First-principles data

| crystal | space group | system | theory | remark | result |
|---|---|---|---|---|---|
| TeAsBr | P63mc, No. 186 | on the lattice of TeAsCl | HSE06+D3 | - | mean distance to the nearest neighbour 2.774 Å; mean distance from the Br site to its 3 nearest neighbours 2.861 Å |
| ZnCd2STe2 | P3m1, No. 156 | - | GGA-PBEsol | - | volume 29.0 Å³/atom |
| GaAl2N3 | P3m1 | at 1.5 GPa | GGA-PBEsol | without LO-TO splitting | top optical phonon 780 cm-1 |
| Cs2SeF2Br2Cl2 | Fmmm, No. 69 | - | rMS-RPBEl | - | volume 37.8 Å³/atom |